DFT results

crystal; system; theory; remark; result
Si(111), with one H on each top Si atom; "etch step (*Si)Si(OH)3 + H2O(g) → *SiH + Si(OH)4(g) (H2O breaking the last Si-Si back bond; once the site has reacted with 2 H2O), 1.15 nm² cell"; rev-vdW-DF2//r2SCAN+rVV10; r2SCAN+rVV10 missed its lab check on barriers; "forward barrier from the adsorbed state 1.37 eV; relative TS energy (separated reactants = 0) 0.88 eV"
α-cristobalite SiO2(101) with a surface F concentration of 4.9 × 10¹⁴ atoms/cm²; etch step (*O)3SiF + H2O(g) → (*O)2SiF(OH) + *OH (H2O breaking the Si-O back bond), lateral cell size: 1.63 nm²; RPBE//r2SCAN+rVV10; r2SCAN+rVV10 missed its lab check on barriers; "forward barrier from the adsorbed state 1.42 eV; relative TS energy (separated reactants = 0) 1.47 eV; ΔE‡_rev 0.51 eV; overall activation energy (maximum energy increase from any state to any subsequent state) 1.47 eV"